{"formula": "In₃AsS₂", "sg": "#71", "case": "at the lattice parameters of Sc₃AsS₂", "xc": "MS-PBEl", "density of states within about 0.2 eV of the Fermi energy [states/eV per atom]": 0.248}